Simulation summary

formula	system	functional	remark	result
gaseous Ti(OMe)4(NHMe2)	name: (dimethylamine)tetramethoxotitanium	ωB97X-D3(BJ)	-	zero-point energy 7.187 eV
a-InGaO (In:Ga = 1:5)	O atom (bonded to 3 Ga; 2.82 Å from the defect) at an O vacancy (charge 0; the missing O was bonded to 3 Ga; nearest metals Ga at 1.5 Å, Ga at 1.8 Å, Ga at 2.4 Å, Ga at 2.9 Å and In at 3.6 Å)	r²SCAN	such values missed their lab check; a learned potential made the glass	¹⁷O quadrupole coupling C_Q (eQV_zz/h) 5.07 MHz; EFG asymmetry parameter η 0.49